{"formula": "Fm-3m Pt(110) on P-62m NaO(10-10)", "xc": "r²SCAN+rVV10", "remark": "this method failed a lab check: work of separation", "work per unit area to separate the interface into two free surfaces [J m⁻²]": 1.84}
{"formula": "cubic KCl (100) grown on hexagonal GaN (10-10)", "xc": "r²SCAN+rVV10", "work per unit area to separate the interface into two free surfaces [J m⁻²]": 0.408, "shortest interfacial contact distance [Å]": 2.50, "interface dipole [eV]": -1.70}